Calculated properties

- Nb2MoZn intermetallic [P4/mmm]: r²SCAN lowest optical phonon at the zone centre (negative if imaginary) 139.0 cm⁻¹
- ZrRhPdAu intermetallic [Pmmm], uniaxial strain ∥ [010]: -0.8%: PET-MAD-S 1.6 (machine-learned potential) lowest optical phonon at the zone centre (negative if imaginary) 108.2 cm⁻¹
- AsGa2In2N3 [Pmm2], +1.2% (010) biaxial strain: GGA-PBEsol lowest optical phonon at the zone centre (negative if imaginary) 58.68 cm⁻¹
- Ba4GeSi [R-3m]: DFT-LDA lowest optical phonon at the zone centre (negative if imaginary) 45.25 cm⁻¹
- hafnium carbide (Hf2C) [P-3m1]: BEEF-vdW lowest optical phonon at the zone centre (negative if imaginary) 126.0 cm⁻¹
- NiGe (nickel germanide) [P213]: HSE12s lowest optical phonon at the zone centre (negative if imaginary) 80.56 cm⁻¹
- Cd3Hg3Se5Te [P3m1]: Stillinger-Weber (force field) lowest optical phonon at the zone centre (negative if imaginary) 25.34 cm⁻¹
- YAu2Al intermetallic [Fm-3m], keeping the YAu2In lattice: HSE lowest optical phonon at the zone centre (negative if imaginary) 50.14 cm⁻¹